DFT results

| Crystal | Space group | System | Functional | Result |
|---|---|---|---|---|
| Ti2SiGe | Pmmm | +0.5% biaxial strain in the (001) plane | PBE | longest Ge–neighbour distance in the first coordination sphere 2.918 Å; perpendicular strain ε_⊥ along the (001) normal -0.790 % |
| Al2Co3GeO8 | Imm2 | uniaxial strain ∥ [100]: -2.25% | PBEsol | longest Ge–neighbour distance in the first coordination sphere 1.842 Å; average transverse strain 0.604 % |
| Zr4GeSb7 | Pm | (001) in-plane biaxial strain of +1.6% | r2SCAN | longest Ge–neighbour distance in the first coordination sphere 3.114 Å; perpendicular strain ε_⊥ along the (001) normal -0.866 % |
| ordered Si2.5Ge0.5P4 | Pm | (010) in-plane biaxial strain of -3% | PBE | longest Ge–neighbour distance in the first coordination sphere 2.422 Å; perpendicular strain ε_⊥ along the (010) normal 1.157 % |